Computed values

PET-OMat-S+D3(BJ) (machine-learned potential) run on C18H12P4 in P-1 finished: enthalpy of formation = 0.19 eV/atom
rev-vdW-DF2 run on ScGeTe4 in Cmc2_1 finished: enthalpy of formation = -0.51 eV/atom
LDA run on Ta2TiSi2 in P4/mbm (remark: doubtful: it includes the strain energy of another functional's geometry) finished: enthalpy of formation = -0.74 eV/atom
r2SCAN run on Ru2Co3Ni in Pm finished: enthalpy of formation = 0.13 eV/atom
SCAN+rVV10 run on Al6PSb5 in Pmmm (remark: doubtful: it includes the strain energy of another functional's geometry) finished: enthalpy of formation = 0.17 eV/atom
LDA run on MoMn2 in P6_3/mmc (remark: doubtful: it includes the strain energy of another functional's geometry) finished: enthalpy of formation = -0.12 eV/atom
TPSS run on MgCa in Pm-3m finished: enthalpy of formation = -0.08 eV/atom
PBEsol run on SnC2Si13 in P-42m finished: enthalpy of formation = 0.23 eV/atom
HSE06 run on Al2Pd4Mg3 in P-3m1 (remark: doubtful: it includes the strain energy of another functional's geometry) finished: enthalpy of formation = -0.86 eV/atom
optB88-vdW run on Ti2W3Ta2 in R-3m (remark: doubtful: it includes the strain energy of another functional's geometry) finished: enthalpy of formation = -0.01 eV/atom
mBEEF run on Ti5Co4Al in P4/mmm (remark: doubtful: it includes the strain energy of another functional's geometry) finished: enthalpy of formation = -0.46 eV/atom
PBEsol run on SnHf2SiO8 in Imm2 finished: enthalpy of formation = -2.76 eV/atom
HSE06 run on InPbCsCl6 in P312 finished: enthalpy of formation = -1.45 eV/atom
PET-OMAD-S (machine-learned potential) run on Bi5SiS4 in I4/m finished: enthalpy of formation = -0.12 eV/atom
PET-OMat-S+D3(BJ) (machine-learned potential) run on In4BNP4 in R3m finished: enthalpy of formation = 0.09 eV/atom
r2SCAN run on TiSc2C2 in C2/m finished: enthalpy of formation = -0.68 eV/atom
PBEsol run on Ir2Pd3RuSi3 in Ima2 finished: enthalpy of formation = -0.53 eV/atom
LDA run on NiO2 (nickel dioxide) in I4_1/amd (remark: doubtful: it includes the strain energy of another functional's geometry) finished: enthalpy of formation = -0.81 eV/atom
N12 run on Cu12PtNi in P-1 (remark: doubtful: it includes the strain energy of another functional's geometry) finished: enthalpy of formation = -0.04 eV/atom
TM run on MoReTaZrS8 in Pmm2 (remark: doubtful: it includes the strain energy of another functional's geometry) finished: enthalpy of formation = -1.05 eV/atom
r2SCAN run on Sn2V12SiGe in Fm-3 finished: enthalpy of formation = -0.25 eV/atom
BEEF-vdW run on Rh2MgCa2 in Immm finished: enthalpy of formation = -0.45 eV/atom
optB88-vdW run on Mn4MoTi in F-43m (remark: doubtful: it includes the strain energy of another functional's geometry) finished: enthalpy of formation = -0.18 eV/atom
r²SCAN+D3(BJ)-ATM run on C4H12Br2CuN20 in P4nc finished: enthalpy of formation = -0.03 eV/atom